DFT results

Crystal & Symmetry & System & Method & Remark & Result \\
\hline
monoclinic HfO2 & - & C–Sn complex (C_O–Sn_Hf), 3-coordinate O site, mean O–Hf bond length 2.08 Å, spin-only moments 0 μB (charge +2) and 1 μB (charge +1), charge +1 in a higher-lying local minimum & r²SCAN & it has rearranged away from the named sites; one charge is never the lowest (negative U); from an extrapolated curve; such values missed their lab check & relaxation energy in charge state +1, from the equilibrium geometry of charge state +2 0.87 eV; Huang–Rhys factor for lattice relaxation after the charge-state change +2 → +1, evaluated in charge state +1 33 \\
tetragonal rutile SnO2 & - & N substituting for O (N_O), total magnetic moment 2 μB for q = +1 and 1 μB for q = 0 & DD-r2SCAN & one charge is never the lowest (negative U); such values missed their lab check & relaxation energy in charge state +1, from the equilibrium geometry of charge state 0 1.02 eV; Huang–Rhys factor for lattice relaxation after the charge-state change 0 → +1, evaluated in charge state +1 33; effective phonon energy ħΩ in charge state +1, along the +1/0 configuration coordinate 25 meV; relaxation energy in charge state 0, from the equilibrium geometry of charge state +1 1.49 eV; Huang–Rhys factor for lattice relaxation after the charge-state change +1 → 0, evaluated in charge state 0 38; effective phonon energy ħΩ in charge state 0, along the +1/0 configuration coordinate 36 meV \\
β-Ga2O3 & C2/m & K substituting for Ga (K_Ga), Ga site, CN = 6 (O), d_avg = 2.00 Å, M = 1 μB (q = -1), 0 μB (q = -2) & DD-r2SCAN & one charge is never the lowest (negative U); such values missed their lab check & relaxation energy in charge state -1, from the equilibrium geometry of charge state -2 1.24 eV; Huang–Rhys factor for lattice relaxation after the charge-state change -2 → -1, evaluated in charge state -1 32; effective phonon energy ħΩ in charge state -1, along the -1/-2 configuration coordinate 33 meV; relaxation energy in charge state -2, from the equilibrium geometry of charge state -1 1.37 eV; Huang–Rhys factor for lattice relaxation after the charge-state change -1 → -2, evaluated in charge state -2 30; effective phonon energy ħΩ in charge state -2, along the -1/-2 configuration coordinate 40 meV \\
wurtzite GaN & - & Cd–Mg complex (Cd_Ga–Mg_Ga), total magnetic moment 2 μB for q = 0 and 1 μB for q = -1 & r²SCAN & such values missed their lab check & relaxation energy in charge state 0, from the equilibrium geometry of charge state -1 0.17 eV; Huang–Rhys factor for lattice relaxation after the charge-state change -1 → 0, evaluated in charge state 0 2.5; effective phonon energy ħΩ in charge state 0, along the 0/-1 configuration coordinate 26 meV; relaxation energy in charge state -1, from the equilibrium geometry of charge state 0 0.18 eV; Huang–Rhys factor for lattice relaxation after the charge-state change 0 → -1, evaluated in charge state -1 2.7; effective phonon energy ħΩ in charge state -1, along the 0/-1 configuration coordinate 32 meV \\
wurtzite ZnO & P6_3mc & P substituting for O (P_O), total magnetic moment 1 μB for q = +6 and 0 μB for q = +5 & r²SCAN & it has rearranged away from the named sites; the same atoms are lower as another defect; an unsure charge correction; one charge would lose its carrier to a band; such values missed their lab check & relaxation energy in charge state +5, from the equilibrium geometry of charge state +6 0.86 eV \\
alpha-Al2O3 & R-3c & Te on O's site, net spin 1 μB at charge -1 and 0 μB at charge -2 & r²SCAN & one charge is never the lowest (negative U); such values missed their lab check & relaxation energy in charge state -1, from the equilibrium geometry of charge state -2 1.81 eV; Huang–Rhys factor for lattice relaxation after the charge-state change -2 → -1, evaluated in charge state -1 28; effective phonon energy ħΩ in charge state -1, along the -1/-2 configuration coordinate 59 meV; effective phonon energy ħΩ in charge state -2, along the -1/-2 configuration coordinate 62 meV; free-to-bound emission linewidth at 0 K (hole capture in charge state -2) 0.86 eV \\
tetragonal GeO2 & - & Rh substituting for Ge (Rh_Ge), total magnetic moment 1 μB for q = 0 and 0 μB for q = -1 & DD-r2SCAN & such values missed their lab check & relaxation energy in charge state 0, from the equilibrium geometry of charge state -1 0.76 eV; Huang–Rhys factor for lattice relaxation after the charge-state change -1 → 0, evaluated in charge state 0 9.5; effective phonon energy ħΩ in charge state 0, along the 0/-1 configuration coordinate 74 meV; relaxation energy in charge state -1, from the equilibrium geometry of charge state 0 0.78 eV; Huang–Rhys factor for lattice relaxation after the charge-state change 0 → -1, evaluated in charge state -1 9.6; effective phonon energy ħΩ in charge state -1, along the 0/-1 configuration coordinate 75 meV \\
zinc-blende GaAs & F-43m & N on As's site next to a vacancy of As, net spin 0 μB at charge +3 and 1 μB at charge +2 & HSE & one charge is never the lowest (negative U); such values missed their lab check & relaxation energy in charge state +3, from the equilibrium geometry of charge state +2 0.48 eV; Huang–Rhys factor for lattice relaxation after the charge-state change +2 → +3, evaluated in charge state +3 37; effective phonon energy ħΩ in charge state +3, along the +3/+2 configuration coordinate 12 meV; relaxation energy in charge state +2, from the equilibrium geometry of charge state +3 0.33 eV; Huang–Rhys factor for lattice relaxation after the charge-state change +3 → +2, evaluated in charge state +2 29; effective phonon energy ħΩ in charge state +2, along the +3/+2 configuration coordinate 11 meV \\
wurtzite AlN & P6_3mc & K substituting for Al (K_Al), total magnetic moment 0 μB for q = 0 and 1 μB for q = -1 & HISS & the spin is unsure; may be a broken-symmetry spin state; such values missed their lab check & relaxation energy in charge state 0, from the equilibrium geometry of charge state -1 0.95 eV; Huang–Rhys factor for lattice relaxation after the charge-state change -1 → 0, evaluated in charge state 0 20; effective phonon energy ħΩ in charge state 0, along the 0/-1 configuration coordinate 42 meV; relaxation energy in charge state -1, from the equilibrium geometry of charge state 0 0.97 eV; Huang–Rhys factor for lattice relaxation after the charge-state change 0 → -1, evaluated in charge state -1 19; effective phonon energy ħΩ in charge state -1, along the 0/-1 configuration coordinate 45 meV \\
4H-SiC & P6_3mc & C–Cl complex (C_Si–Cl_C), hk configuration, C(h) and Si(k) sites, total magnetic moment 0 μ_B for q = +1 and 1 μ_B for q = 0 & r²SCAN & depends on the cell's size; from an extrapolated curve; such values missed their lab check & relaxation energy in charge state 0, from the equilibrium geometry of charge state +1 0.55 eV; Huang–Rhys factor for lattice relaxation after the charge-state change +1 → 0, evaluated in charge state 0 11 \\
diamond cubic Si & Fd-3m & N–Se complex (N_Si–Se_Si), total magnetic moment 0 μB for q = +1 and 1 μB for q = 0 & HSE & depends on the cell's size; such values missed their lab check & relaxation energy in charge state +1, from the equilibrium geometry of charge state 0 0.02 eV; Huang–Rhys factor for lattice relaxation after the charge-state change 0 → +1, evaluated in charge state +1 0.76; effective phonon energy ħΩ in charge state +1, along the +1/0 configuration coordinate 25 meV; relaxation energy in charge state 0, from the equilibrium geometry of charge state +1 0.02 eV; Huang–Rhys factor for lattice relaxation after the charge-state change +1 → 0, evaluated in charge state 0 0.72; effective phonon energy ħΩ in charge state 0, along the +1/0 configuration coordinate 24 meV \\
anatase TiO2 & - & vanadium substituting for Ti, total magnetic moment 0 μB for q = +1 and 1 μB for q = 0 & r²SCAN & such values missed their lab check & relaxation energy in charge state +1, from the equilibrium geometry of charge state 0 0.77 eV; Huang–Rhys factor for lattice relaxation after the charge-state change 0 → +1, evaluated in charge state +1 14; effective phonon energy ħΩ in charge state +1, along the +1/0 configuration coordinate 44 meV; relaxation energy in charge state 0, from the equilibrium geometry of charge state +1 0.79 eV; Huang–Rhys factor for lattice relaxation after the charge-state change +1 → 0, evaluated in charge state 0 14; effective phonon energy ħΩ in charge state 0, along the +1/0 configuration coordinate 45 meV \\
BN & F-43m & vacancy of B, net spin 3 μB at charge 0 and 2 μB at charge -1 & r²SCAN & such values missed their lab check & relaxation energy in charge state 0, from the equilibrium geometry of charge state -1 0.42 eV; Huang–Rhys factor for lattice relaxation after the charge-state change -1 → 0, evaluated in charge state 0 3.5; effective phonon energy ħΩ in charge state 0, along the 0/-1 configuration coordinate 104 meV; relaxation energy in charge state -1, from the equilibrium geometry of charge state 0 0.37 eV; Huang–Rhys factor for lattice relaxation after the charge-state change 0 → -1, evaluated in charge state -1 2.9; effective phonon energy ħΩ in charge state -1, along the 0/-1 configuration coordinate 110 meV \\